Computed values

formula	space group	system	theory	remark	result
monoclinic ordered In0.5Al1.5S3	Cm	-	PBEsol	-	conduction-band effective mass 0.55 m0
In6P5As	Cm	-1% uniaxial strain along [001]	GFN1-xTB (tight binding)	-	elastic strain energy 0.547 meV/atom; longitudinal stress in uniaxial tension (+) or compression (−) -0.655 GPa
orthorhombic TaMo	Cmmm	+1.6% biaxial strain parallel to (001)	PBE	-	density of states N(E) averaged over approximately EF ± 0.2 eV 0.727 states/eV per atom; avg. Fermi velocity vF 6.526 10⁵ m/s; elastic strain energy 8.004 meV/atom; avg. in-plane stress (+ = tension) 4.624 GPa
In2ClI	Amm2	-	r2SCAN	doubtful: it includes the strain energy of another functional's geometry	formation energy -0.78 eV atom⁻¹
trigonal BeCdNI	P3m1	under 5 GPa pressure	PBEsol	-	atomic volume 18.6 Å³/atom
Mg3ZnO4	Pm-3m	+1% biaxial strain in the (001) plane	rigid-ion Morse (force field)	without LO-TO splitting	highest phonon wavenumber at q = 0 (without LO–TO splitting) 653 1/cm
trigonal ordered SnSSe0.5Te0.5	P3m1	-1.5% [0001] uniaxial strain, lateral dimensions fixed	PBE+D3(BJ)	-	density of states N(E) averaged over approximately EF ± 0.4 eV 0.262 states/eV per atom; elastic strain energy 0.704 meV/atom; longitudinal stress in uniaxial tension (+) or compression (−) -0.547 GPa
HgZnS2	P63mc	-	r2SCAN	-	a 3.973 Å; c-axis length 13.22 Å; crystal density 6.064 g cm⁻³; ⟨dNN⟩ 2.387 Å; shortest Hg–neighbor distance in the first coordination shell 2.523 Å; longest center-to-vertex distance in the Hg coordination polyhedron 2.536 Å